Mg₂HgZnTe₄ (P3m1, #156) was studied in AM05, where its computed smallest direct gap equals 0.767 eV.

Within HSEsol, Ga substituting for Al (site 1 of 3) in Sr2MgIn3Al4 (P-4m2) (1 in 16) is found to have a density of states within about 0.4 eV of the Fermi level of 0.218 states/eV per atom.

A neutral vanadium vacancy (14-fold site) in V₆Al₂C (Immm, #71) (36-atom host supercell) was studied in AM05, where its density of states within about 0.4 eV of the Fermi level equals 0.829 states/eV per atom.

A (101̄0)-oriented film of La₆AlSb₂ (~7 Å thick, indexed on the ordered crystal's axes) was studied in HSE06, where its computed band gap equals 0.00 eV.

The (100) facet of TaCoNi₂ (I4̄m2, #119) (t_film = 7.2 Å) was studied in MS-PBEl, where its work function equals 4.41 eV.

Within PBEsol, the (010) facet of Y₆SbTe₃S₂ (C2/m, #12) (t_film = 18.5 Å) is found to have a computed band gap of 0.00 eV.

Hf₃Zr₂TiGe₃ (Amm2, #38) was studied in PBEsol, where its density of states within about 0.4 eV of the Fermi level equals 0.655 states/eV per atom and its energy of mixing from HfTiGe and HfZrGe in the P-62m structure equals 9.394 meV/atom.

A sheet of In4Ga2Te3Se3 (Cm) (1 layer) was studied in r2SCAN+D3(BJ) (remark: doubtful), where its ionization potential equals 5.49 eV.

ordered Mg₀.₅Zn₀.₅Zr₂ (P4/mmm, #123) was studied in HSE06, where its density of states within about 0.2 eV of the Fermi level equals 0.787 states/eV per atom.

Pt at the Ni position in ZrNi₄Cu (F4̄3m, #216) (site fraction 1/16) was studied in PBEsol, where its density of states within about 0.4 eV of the Fermi level equals 0.707 states/eV per atom.

Within HISS, the (112̄0) facet of Cu₆InSn (P6̄m2, #187) (t_film = 8.1 Å) (remark: doubtful: it includes the strain energy of another functional's geometry) is found to have a surface energy of 1.16 J/m².

Sb₆S₄Se₂Te₃ (Cm, #8) was studied in r2SCAN+D3(BJ), where its mean electron effective mass equals 0.23 electron masses.

Within HSE06, Pb₃SeSTe (C2/c, #15) is found to have a formation energy of -0.51 eV per atom.

Within r2SCAN+SOC, the (100) facet of Zr₂WSi₂ (P4/mbm, #127) (t_film = 10.0 Å) is found to have a work function of 3.89 eV.

Within HSE12s, W at the Sn position in NaCl-type tin(II) selenide (site fraction 1/16) (remark: doubtful: the moment doesn't fit the electron count, so bands are partly filled on this k-mesh) is found to have a computed gap between filled and empty levels of 0.000 eV, a net spin moment of the cell of 3 μB and a largest spin moment on one atom of 2.210 μB.

The (112̄0) facet of Ru₂Co (P6̄m2, #187) (t_film = 5.3 Å) was studied in PBEsol, where its density of states within about 0.2 eV of the Fermi level equals 1.506 states/eV per atom, its spin polarisation near the Fermi level equals -7.95 % and its largest spin moment on one atom equals 1.638 μB.